DFT results

DFT-r2SCAN gives YHgPb2 (No. 123) a CIE L* of 86, a CIE 1976 a* coordinate of 0.00, a CIE 1976 b* coordinate of 4 and a CIELAB chroma C* of 4.
DFT-r2SCAN gives Ta3VMo8 (Immm) a CIE L* of 80, a CIE 1976 a* coordinate of 1, a CIE 1976 b* coordinate of -1 and a CIELAB chroma C* of 1.
DFT-r2SCAN predicts that Zr2PdCu3In2 (No. 115) has a CIE L* of 70, a CIE 1976 a* coordinate of 6, a CIE 1976 b* coordinate of 2 and a CIELAB chroma C* of 7.
DFT-r2SCAN predicts that TaMn4Ru (No. 216) has a CIE L* of 82, a CIE 1976 a* coordinate of 0.00, a CIE 1976 b* coordinate of 1 and a CIELAB chroma C* of 1.
DFT-r2SCAN predicts that HfPd2Ga2 (No. 59) has a CIE L* of 78, a CIE 1976 a* coordinate of -2, a CIE 1976 b* coordinate of 8 and a CIELAB chroma C* of 8.
DFT-r2SCAN predicts that ZrTi2Pd9 (No. 123) has a CIE L* of 85, a CIE 1976 a* coordinate of -2, a CIE 1976 b* coordinate of 5 and a CIELAB chroma C* of 6.
DFT-r2SCAN predicts that YCu4Sn (No. 216) has a CIE L* of 88, a CIE 1976 a* coordinate of -1, a CIE 1976 b* coordinate of 7 and a CIELAB chroma C* of 7.
DFT-r2SCAN gives SrNi4Ge2 (No. 140) a CIE L* of 70, a CIE 1976 a* coordinate of 6, a CIE 1976 b* coordinate of 4 and a CIELAB chroma C* of 8.
DFT-r2SCAN predicts that Sr3Ni2P3 (Cmcm) has a CIE L* of 69, a CIE 1976 a* coordinate of -4, a CIE 1976 b* coordinate of 5 and a CIELAB chroma C* of 6.
DFT-r2SCAN predicts that Y2RhIrGa4 (No. 38) has a CIE L* of 77, a CIE 1976 a* coordinate of 2, a CIE 1976 b* coordinate of 6 and a CIELAB chroma C* of 7.
DFT-r2SCAN predicts that Pd2AgZn5 (No. 139) has a CIE L* of 90, a CIE 1976 a* coordinate of -4, a CIE 1976 b* coordinate of 23 and a CIELAB chroma C* of 23.
DFT-r2SCAN gives FeNiP (P4/nmm) a CIE L* of 77, a CIE 1976 a* coordinate of 2, a CIE 1976 b* coordinate of 3 and a CIELAB chroma C* of 3.
DFT-r2SCAN gives YMnAl5 (No. 123) a CIE L* of 79, a CIE 1976 a* coordinate of 2, a CIE 1976 b* coordinate of -1 and a CIELAB chroma C* of 2.
DFT-r2SCAN gives Ta2IrGa3 (P63/mmc) a CIE L* of 74, a CIE 1976 a* coordinate of 2, a CIE 1976 b* coordinate of -1 and a CIELAB chroma C* of 2.
DFT-r2SCAN gives LaMg4Ge2 (P42/mnm) a CIE L* of 80, a CIE 1976 a* coordinate of 1, a CIE 1976 b* coordinate of 3 and a CIELAB chroma C* of 3.
DFT-r2SCAN predicts that LaMg11Ni (No. 12) has a CIE L* of 88, a CIE 1976 a* coordinate of 1, a CIE 1976 b* coordinate of 3 and a CIELAB chroma C* of 3.
DFT-r2SCAN gives Ca2Rh3PtSi4 (No. 115) a CIE L* of 80, a CIE 1976 a* coordinate of 4, a CIE 1976 b* coordinate of 13 and a CIELAB chroma C* of 13.
DFT-r2SCAN predicts that CaAl2Sn2 (No. 164) has a CIE L* of 78, a CIE 1976 a* coordinate of 1, a CIE 1976 b* coordinate of -6 and a CIELAB chroma C* of 7.
r²SCAN+rVV10 gives La5SnSe4 (I4/m) a CIE L* of 61, a CIE 1976 a* coordinate of 0.00, a CIE 1976 b* coordinate of 2 and a CIELAB chroma C* of 2.
DFT-r2SCAN gives TaPd5Al2 (No. 139) a CIE L* of 81, a CIE 1976 a* coordinate of -5, a CIE 1976 b* coordinate of 2 and a CIELAB chroma C* of 6.
DFT-r2SCAN predicts that Ca2Pd2Ge3 (Cmcm) has a CIE L* of 71, a CIE 1976 a* coordinate of 2, a CIE 1976 b* coordinate of -1 and a CIELAB chroma C* of 3.
DFT-r2SCAN predicts that ordered ScRhGa0.5Al1.5 (No. 8) has a CIE L* of 77, a CIE 1976 a* coordinate of 3, a CIE 1976 b* coordinate of 5 and a CIELAB chroma C* of 6.
DFT-r2SCAN gives SrPdIn3 (No. 107) a CIE L* of 82, a CIE 1976 a* coordinate of 8, a CIE 1976 b* coordinate of 11 and a CIELAB chroma C* of 13.
DFT-r2SCAN predicts that Ba2PdPt3Ge4 (P-4m2) has a CIE L* of 79, a CIE 1976 a* coordinate of 5, a CIE 1976 b* coordinate of 12 and a CIELAB chroma C* of 13.
DFT-r2SCAN gives SrAu2GaSn (P4/nmm) a CIE L* of 84, a CIE 1976 a* coordinate of -2, a CIE 1976 b* coordinate of 11 and a CIELAB chroma C* of 11.
DFT-r2SCAN gives Mg4Rh3Ag (No. 139) a CIE L* of 82, a CIE 1976 a* coordinate of 1, a CIE 1976 b* coordinate of 7 and a CIELAB chroma C* of 7.
DFT-r2SCAN predicts that Ti3PtC (No. 74) has a CIE L* of 74, a CIE 1976 a* coordinate of 3, a CIE 1976 b* coordinate of 0.00 and a CIELAB chroma C* of 3.
DFT-r2SCAN gives Mg3WRh4 (No. 139) a CIE L* of 78, a CIE 1976 a* coordinate of 0.00, a CIE 1976 b* coordinate of 2 and a CIELAB chroma C* of 2.
DFT-r2SCAN gives AcPtAl4Si2 (No. 123) a CIE L* of 78, a CIE 1976 a* coordinate of 0.00, a CIE 1976 b* coordinate of 0.00 and a CIELAB chroma C* of 0.00.
DFT-r2SCAN gives K3Tl2O4 (No. 15) a CIE L* of 38, a CIE 1976 a* coordinate of 1, a CIE 1976 b* coordinate of -10 and a CIELAB chroma C* of 10.
DFT-r2SCAN predicts that Pd6Sb2As (No. 189) has a CIE L* of 79, a CIE 1976 a* coordinate of 0.00, a CIE 1976 b* coordinate of 12 and a CIELAB chroma C* of 12.
DFT-r2SCAN predicts that Zr6IrZn5 (No. 65) has a CIE L* of 80, a CIE 1976 a* coordinate of -2, a CIE 1976 b* coordinate of 4 and a CIELAB chroma C* of 5.